First-principles data

* NH$_2$/NH-terminated β-Si$_3$N$_4$(10$\bar{1}$0) (4.5 NH$_2$ nm⁻², 4.5 NH nm⁻²), band of the wag of NH2 bonded to Si (the higher in wavenumber of 2 such; one mode per cell) at the reacting site after the step N-H* + HfCl4 → N-HfCl3* + HCl, 1.3 nm² per periodic cell: r2SCAN+rVV10 (remark: the product may have lower forms) fraction of the band's vibrational character from the assigned motion 64 %
* one Au atom adsorbed on F-covered TiN(111) (1 ML F at the positions of the next N plane): RPBE (remark: the same calculation in r2SCAN+rVV10 missed its lab check on metal adatoms; the adatom is metastable, as it's lower once it enters or rearranges the surface; an idealized termination) energy of adsorption from the free atom (negative for stable adsorption) -0.071 eV
* pristine (110) surface of rutile GeO$_2$, ordered monolayer of the sulfonic acid C18H38O3S (R-SO3H → RSO3* + H*, R = octadecyl, H* on a surface anion), 1-molecule cell, 2.8 molecules/nm²: rev-vdW-DF2 (remark: this kind of calculation missed its lab check; sensitive to the slab's thickness; such changes were mostly too negative) ΔWF upon coating (vacuum-level offset, band bending not included) -1.91 eV
* cubic Sc$_2$O$_3$ in Ia$\bar{3}$, cubic, N$_{O}$-V$_{O}$ pair, ground-state configuration in each charge state: hybrid DFT (HSE06) (remark: not checked against measurements) lowest principal value of the defect elastic dipole, q = +1, Fermi energy at the valence-band maximum (expansion positive) 0.1 eV, middle eigenvalue of the elastic dipole tensor, charge state +1, E$_F$ at the valence band maximum (positive for lattice expansion) 6.0 eV, elastic dipole tensor, max. principal value (q = +1, E$_F$ at VBM, > 0 for expansion) 6.8 eV